Computed values

According to r²SCAN, vacancy-assisted tantalum migration in RhSi (rhodium silicide) (space group Pnma) (replacing rhodium, paired with a rhodium vacancy, b the shortest and c the longest axis) (remark: not checked against measurements; an upper bound; activation energies built on it missed their lab check) has a migration barrier (along [010]) of 2.87 eV, a upper bound on the migration barrier (within the (001) plane) of 3.06 eV, a upper bound on the migration barrier (in all three dimensions) of 3.11 eV and a top of the highest hop in which the guest moves (above the lowest guest-vacancy pair) of 2.14 eV.

At the BEEF-vdW on rescaled rev-vdW-DF2 geometries level, chlorine diffusion from below toward the Rh(110) surface (1.6 Cl·nm⁻², most stable 2.15–4.3 Å subsurface site → most stable surface site) (remark: not checked against measurements; metastable, as a structure with a displaced host atom lies over 1 eV lower; a lower route may have been missed) shows an overall barrier (without zero-point energy) of 0.22 eV.

According to PBEsol ΔSCF on r²SCAN+rVV10 geometries, a surface Pt atom (bonded to 9 Pt, and to C and Ni of the adsorbate; 0.2 Å above the adsorbate-free surface's top heavy atom; one of 2 alike) beside the adsorbed product of the step Ni(CO)4 → Ni(CO)3* + CO* on adsorbate-free Pt (111) facet (areal coverage of 0.94 per square nanometer) (remark: its lab check passed, but had no case like this; the program warned about the relaxation's electronic state; the product may have lower forms) has a core-level Pt 4f7/2 binding energy (from the Fermi level, calibrated to one measured line) of 71.78 eV and a core-level Pt 4f7/2 binding-energy shift (relative to the substrate's own line) of 0.72 eV.

According to HSE06, Si on Hf's site next to W on Hf's site in monoclinic HfO2 (space group P21/c) (in its lowest form at each charge) (remark: its two charges lie on unlike sites or axes; not checked against measurements) has a transition level above valence band (+1/0) of 3.86 eV, a pressure coefficient of the transition level's height above the valence band (+1/0) of 12 meV/GPa and a pressure coefficient of the transition level's depth below the conduction band (+1/0) of -11 meV/GPa.

At the RPBE on rescaled PBEsol geometries level, the open step along [11-2] on the (111) surface of Co (space group Fm-3m) (unreconstructed, one layer high, from the vicinal (243) surface with terraces 7.3 Å wide) (remark: such dipoles came out smaller than the few measured ones) shows a step dipole moment per period (positive if it lowers the work function) of 0.407 D.

According to r²SCAN on HSE06 geometries, a complex of a native oxygen interstitial and a silicon atom occupying a lanthanum lattice site (O_i–Si_La) in A-lanthanum oxide (+2 charge state, S = 1/2, symmetry close to Cs) has a net spin on all the La atoms of 0.01 electrons, a net spin on all the O atoms of 0.99 electrons and a net spin on all the Si atoms of 0.00 electrons.

According to HSE06 on r²SCAN geometries, thallium interstitial in amorphous Al2O3 (most stable site in each amorphous cell, cell-averaged) (remark: not checked against measurements; a learned potential made the glass) has a transition level above valence band (+3/+1) of 1.05 eV.

According to r²SCAN ΔSCF on HSE06 geometries, a Si atom (bonded to 3 Si at 2.35 to 2.46 Å; 2.4 Å from the defect's centre; 2.5 Å into the Si from the interface) at a Si vacancy with added 2 H (charge 0; 3.4 Å into the Si from the interface) in a stack of SiO2/Si(001) (model 3) (remark: atoms' shifts narrowly missed their lab check; one small model of the interface; the frozen core made Si's shifts 12% too large in test molecules) has a core-level Si 2p binding-energy shift (relative to the same atom without the defect) of 0.07 eV.

According to rev-vdW-DF2 with HSE06 band edges, a niobium atom occupying an aluminum lattice site (Nb_Al) in ordered In0.75Al0.25As (space group P-43m) (ordered alloy, chemical potentials referenced to the elemental phases) (remark: not checked against measurements) has a formation energy with Fermi level in mid gap of 2.01 eV and a most stable charge with Fermi level in mid gap of 1 e.

At the r²SCAN ΔSCF on r²SCAN+rVV10 geometries level, a Cl atom (in BCl2; bonded to B; one of 2 alike) of reacted BCl3 (split into BCl2 (on Ge) and Cl (on Si)) on pristine Si0.5Ge0.5(100) with buckled dimers in a p(2×2) arrangement (areal coverage of 0.82 per square nanometer) (remark: its lab check passed, but had no case like this; one random arrangement of the alloy; other products may be lower) shows a core-level Cl 2p3/2 binding energy (from the vacuum level of the adsorbate-free surface, calibrated to one measured line) of 205.01 eV.

According to HSE06 on r²SCAN geometries, an O atom (neighbours Ga at 1.83 Å (which has 4 O), Ga at 1.86 Å (3 O), Zn at 2.09 Å (5 O); 3.73 Å from the defect) at an O vacancy holding one H (charge 0; as H on metal; the missing O was bonded to 2 Ga and 1 Zn; nearest metals Ga at 1.8 Å, Ga at 2.0 Å, Zn at 2.4 Å, Ga at 3.6 Å and Ga at 3.6 Å) in amorphous Ga-Zn-O with Ga:Zn = 2:1 (remark: a learned potential made the glass; it may ionize in a larger cell; this form is never the stable one in HSE06) has a net s spin on the atom (in its PAW sphere) of 0.010 electrons and a net p spin on the atom (in its PAW sphere) of 0.055 electrons.

According to r²SCAN+rVV10, (Ca, Ti) co-doped layered hexagonal Al0.75Sc0.25N with 8.33% Ca and 8.33% Ti on the cation sites, layers held flat (fully relaxed Al28Sc12Ti4Ca4N48 supercell, one special quasi-random structure) has an effective coordination number of Ca of 4.9, a mean bond length of Ca of 2.257 Å, an effective coordination number of N of 4.4 and a mean bond length of N of 2.020 Å.

At the optB88-vdW//rev-vdW-DF2 level, the reaction Ti(HN(CH3)2)CpN* → TiCpN* + HN(CH3)2* on N/Ti-terminated TiN(100) (remark: this method puts whole depositions too far uphill) shows a reaction energy (each species adsorbed separately) of 0.09 eV.

According to r²SCAN, Si substituting on the W site at the (211) twin interface in C11b-type WSi2 (substituting on the most compressed W site, one antisite atom per 0.85 nm²) (remark: not checked against measurements) has a segregation energy from a substitutional site in bulk WSi2 (negative if bound) of -0.96 eV.

At the rev-vdW-DF2 level, an ordered monolayer of the thiol C10H5F17S (R-SH → RS* + H*, R = 1H,1H,2H,2H-perfluorodecyl, H* on a surface anion) on clean rutile SnO2(110) (1-molecule cell, 2.33 molecules/nm²) (remark: this kind of calculation missed its lab check; sensitive to the slab's thickness; such tilts were far too large) shows a tilt of the tails from the surface normal of 54 degrees.

According to r²SCAN, an O atom (neighbours In at 2.12 Å (which has 6 O), In at 2.14 Å (3 O), In at 2.15 Å (6 O); 2.67 Å from the defect) at an O vacancy holding two H (charge 0; as two H on metals; the missing O was bonded to 3 In; nearest metals In at 2.2 Å, In at 2.3 Å, In at 2.4 Å, In at 3.2 Å and In at 3.2 Å) in In2O3 in the amorphous phase (remark: such values missed their lab check; a learned potential made the glass) has a quadrupole coupling C_Q of ¹⁷O of 4.02 MHz and a field-gradient asymmetry η of 0.71.

At the r²SCAN on HSE06 geometries level, a complex of a missing indium atom and a hafnium atom occupying an indium lattice site (V_In–Hf_In) in InGaZnO4 (IGZO) (space group P2/m) (Ga and Zn ordered in rows, charge -1, spin 1/2, on the In site with 6 O at a mean 2.19 Å and the In site with 6 O at a mean 2.19 Å, about C1 symmetry, nucleus: In with 6 O at 2.11 to 2.26 Å, 3.99 Å from the atom with the most spin) (remark: the isotropic part lacks core polarization) shows an isotropic ¹¹⁵In hyperfine coupling a of -8.81 MHz and an axial ¹¹⁵In hyperfine coupling b (A∥ = a + 2b) of 0.20 MHz.

According to r²SCAN on PBEsol geometries, indium atoms randomly occupying aluminum lattice sites in NiAl (nickel monoaluminide) (space group Pm-3m) (defect-to-lattice-site ratio 25.0:100, corresponding to 50% of the aluminum positions) has a rough share of the projected density of states at the Fermi level (on Ni) of 81 %, a rough share of the projected density of states at the Fermi level (on Al) of 4 % and a rough share of the projected density of states at the Fermi level (on In) of 16 %.

At the rev-vdW-DF2 level, MoOCl4 on Si-terminated tetragonal MoSi2(112) in the presence of preadsorbed chlorine (6.5 × 10¹⁴ atoms/cm²) (surface cell area 1.24 nm²) (remark: the surface itself rearranges; the layer rearranges into a higher form than its reference, and a lower one may exist; an adsorbed state may be short-lived; may include a further rebuilding of the surface) shows a net Bader charge on the adsorbate of -0.73 e, a work function change on adsorption of 0.13 eV and a highest harmonic wavenumber of the adsorbate of 927 cm-1.

At the binary-encounter-Bethe (BEB) theory on G0W0 levels//ωB97X-D3(BJ) level, gaseous ZrCl3(NiPr2) (name: trichloro(diisopropylamido)zirconium) (remark: not checked against measurements) shows a total electron-impact ionization cross section at 70 eV of 33.9 Å², a total electron-impact ionization cross section at 100 eV of 32.7 Å², a total electron-impact ionization cross section at 200 eV of 25.7 Å², a total electron-impact ionization cross section at 500 eV of 14.9 Å² and a total electron-impact ionization cross section at 1000 eV of 8.97 Å².

According to r²SCAN, Pt dopant at the coincident-lattice interphase boundary between Ru(0001) and body-centred cubic Ta(110) (1 solute per 0.76 nm², 6:5 surface unit cell match, twist angle 19.5°, Ta strain 0.2% and -1.8%) (remark: this method missed its lab check; an idealized interface, with no sites tried inside the Ta; the conductor would break within itself first) has a Rice-Wang change in the work of separation per solute atom (negative if embrittling) (solute on the Ta fracture surface) of -1.03 eV and a change in the work of separation per area (solute on the Ta fracture surface) of -0.22 J/m².

At the HSE06 on r²SCAN geometries level, an O atom (bonded to 3 Ga; 2.93 Å from the defect) at an O vacancy with one H 2.1 Å away (charge -1; as H on metal; the missing O was bonded to 3 Ga; the metals nearest to the vacant site are Ga at 1.5 Å, Ga at 1.6 Å, Ga at 2.1 Å, Ga at 3.2 Å and Zn at 3.3 Å) in amorphous Ga-Zn-O with Ga:Zn = 5:1 (remark: such values missed their lab check; a learned potential made the glass; metals trap two of the electrons) shows a quadrupole coupling C_Q of ¹⁷O of 6.44 MHz.

According to PBEsol, the band of the rock of CH3 bonded to N (mixed with the antisymmetric N-C stretch of CH3 bonded to N; the 3rd highest in wavenumber of 3 such; one mode per cell) at the reacting site after the step O-SiMe3* + Sn(NMe2)4 → O-Sn(NMe2)3* + SiMe3(NMe2) (earlier: SiMe3(NMe2) binds at O-H and loses NMe2 as HNMe2) on Q³ α-cristobalite SiO2(101) surface (4.9 SiOH nm⁻²) (cell area 1.6 nm²) (remark: such values missed their lab check in r2SCAN+rVV10; the product may have lower forms) has a harmonic wavenumber of 1028 cm-1.

According to r²SCAN+rVV10, the etch step (*N)(*O)2Si(NH2) + HF(g) → (*O)2SiF(NH2) + *NH (HF breaking the Si-N back bond) on amorphous Si2N2O terminated with 1.7 NH2, 3.4 OH and 3.4 NH groups per nm² (Si site with initial bond lengths Si-O 1.63, 1.64 Å and Si-N 1.71, 1.72 Å, breaking the 1.72 Å bond, 1.18 nm² cell) (remark: its edge-sharing tetrahedra may be unusually reactive; one patch of a glass that a learned potential made; one site of one small amorphous model; the surface is metastable, as it has a lower form) has a zero-point correction to the reaction energy (from the separated reactants to the product) of 0.15 eV.

According to transition-state theory on rev-vdW-DF2 with r²SCAN+rVV10's prefactor, a single Cl adatom on monolayer h-BN (remark: the same calculation in r2SCAN+rVV10 missed its lab check on barriers) has a rate per path of hopping in the easiest direction (25 °C) of 1.1e+09 s⁻¹, a rate per path of hopping in the easiest direction (100 °C) of 5.3e+09 s⁻¹, a rate per path of hopping in the easiest direction (250 °C) of 3.3e+10 s⁻¹ and a rate per path of hopping in the easiest direction (400 °C) of 9e+10 s⁻¹.

At the r²SCAN-D4/SMD//B3LYP-D4 level, the aqueous oxidation of the Si-H bond of SiH(GeH3)(OH)-H (a cluster model of SiGe) by H2O2 (3 further explicit waters, etchant at 1 mol/L, an alternative to the lowest path found, multistep oxidation) (remark: this method missed its lab check) shows a Gibbs energy barrier at 25 °C (largest rise from the reactants or any minimum reached first) of 71.3 kJ/mol.

According to TASK on r²SCAN geometries, Si-doped BP (F-43m, 3.12% of B sites substituted, 1.3×10²¹ cm⁻³) (regularly spaced neutral dopants, constrained to the pristine r2SCAN cell, no SO coupling) (remark: not checked against measurements) has a Fermi level above the conduction band edge (undoped host with as many electrons in jellium) of 0.318 eV.

At the HSE06 ΔSCF on r²SCAN geometries level, a complex of a phosphorus atom occupying a silicon lattice site and a boron atom occupying a silicon lattice site (P_Si–B_Si) in hafnon (hafnium silicate) (charge 0, atom: P with 4 O at 1.54 Å, part of the defect) (remark: such values missed their lab check, which had only other elements) shows a core-level P 2p binding-energy shift (relative to P on Si's site at charge +1) of -0.27 eV.

According to transition-state theory on r²SCAN+rVV10, the reaction SiH2I2(g) → SiH2I* + I* (dissociative adsorption; SiH2I goes to the Si rest atom and I to the Si adatom) at an adatom and the nearest rest atom (bare Si and bare Si) on clean Si(111)-2×2 with adatoms (1.54 nm² cell) (remark: this method missed its lab check on barriers) has a log10 of the rate of crossing the barrier in s⁻¹ (from the gas at 1 Torr, per free site, 400 °C) of 2.3, a log10 of the rate of crossing the barrier in s⁻¹ (from the gas at 1 Torr, per free site, 600 °C) of 1.9, a log10 of the rate of crossing the barrier in s⁻¹ (from the gas at 1 Torr, per free site, 800 °C) of 1.7, a log10 of the rate of crossing the barrier in s⁻¹ (from the gas at 1 Torr, per free site, 1000 °C) of 1.6, a log10 of the rate constant of crossing the barrier in s⁻¹ (from the adsorbed state, 400 °C) of 10.3 and a log10 of the rate constant of crossing the barrier in s⁻¹ (from the adsorbed state, 600 °C) of 10.7.

At the rev-vdW-DF2 level, the reaction CH3F* → CH3* + F* on Al/Cu-terminated θ-CuAl2(101) (remark: not checked against measurements) shows a reaction energy (each species adsorbed separately) of -2.18 eV.

According to BEEF-vdW on rev-vdW-DF2 geometries, an ordered monolayer of the thiol C11H25NS (R-SH → RS* + ½ H2, R = 11-aminoundecyl) on Ag(111) (clean surface) (1-molecule cell, 4.63 molecules/nm²) (remark: not checked against measurements; without the metal adatoms that real thiolates bind) has a reaction energy per molecule (from the uncoated surface and the gas, negative if favourable) of -1.09 eV.

At the LAK on r²SCAN geometries level, a Ga atom (with a share of the trapped electrons; neighbours O at 1.89, 1.91 and 1.93 Å; nearest metal Ga at 2.58 Å; 1.56 Å from the defect) at an O vacancy holding one H (charge -1; as H on metal; the missing O was bonded to 1 In and 2 Ga; nearest metals Ga at 1.6 Å, Ga at 1.6 Å, In at 2.3 Å, In at 3.4 Å and Ga at 3.6 Å) in amorphous In-Ga-O with In:Ga = 1:1 (remark: such values missed their lab check; a learned potential made the glass; metals trap two of the electrons, and in HSE06 such forms are almost never as stable as charge +1) shows a quadrupole coupling C_Q of ⁷¹Ga of 25.9 MHz and a field-gradient asymmetry η of 0.62.